We ran r²SCAN on amorphous Si₂₁.₉Ta₉.₂Ti₃.₁O₅₁.₃N₁₄.₅ (remark: a learned potential made the glass) and found that its ΔE_f is -2.448 eV atom⁻¹.
When amorphous Si₃₃.₈Mg₁.₈O₅₄.₈N₉.₇ is calculated with r²SCAN (remark: a learned potential made the glass), the ΔE_f is -2.554 eV atom⁻¹.
We ran r²SCAN on amorphous Si58Y29Ta13 oxynitride with 12% N (remark: a learned potential made the glass) and found that its ΔE_f is -2.912 eV atom⁻¹.
We ran r²SCAN on amorphous Si59Al41 oxynitride with 39% N (remark: a learned potential made the glass) and found that its ΔE_f is -2.179 eV atom⁻¹.